Calculated properties

monoclinic Be2ZnTe3(010) surface (space group #9), thickness t = 12.2 Å by GGA-PBEsol → E_vac − E_VBM 5.2 eV
cubic RuSn (space group #221), neutral Vac_Sn defect, 32-atom supercell by r2SCAN0 (remark: doubtful) → M_tot per cell 0.500 μB, max. atomic spin moment ms 0.043 μB
tetragonal Mg2Sc2Co(110) surface (space group #139), thickness t = 8.8 Å by r2SCAN meta-GGA (remark: doubtful) → density of states within about 0.2 eV of the Fermi energy 0.539 states/eV per atom
tetragonal Mg2ScZn(100) surface (space group #139), thickness t = 6.8 Å by r2SCAN meta-GGA → computed E_gap 0.0 eV